Calculated properties

Calculations on Cd4S3SeTe2Zn2 [C2, #5] with SCAN+rVV10 (remark: doubtful: it includes the strain energy of another functional's geometry) yield a ΔH_mix relative to Cd2ZnS2Te (I-4m2) and Cd2ZnSe2Te (I-4m2) of 1.490 meV per atom.

Calculations on Cd2SSeTeZn [Imm2, #44] with LDA (remark: doubtful: it includes the strain energy of another functional's geometry) yield a ΔH_mix relative to Cd2ZnS2Te (I-4m2) and Cd2ZnSe2Te (I-4m2) of 3.225 meV per atom.